Simulation summary

Within r2SCAN+rVV10, RbNa₂ScCl₆ (#5) is found to have a cell volume per atom of 30.1 Å^3/atom. C₁₅H₁₃Br₂ClN₂O₃ (#2) was studied in r2SCAN+rVV10, where its cell volume per atom equals 11.0 Å^3/atom. CsAgSrCl₄ (#11) was studied in r2SCAN+rVV10, where its cell volume per atom equals 30.1 Å^3/atom. HfTiB4 (P6/mmm) was studied in r²SCAN, where its cell volume per atom equals 9.2 Å^3/atom.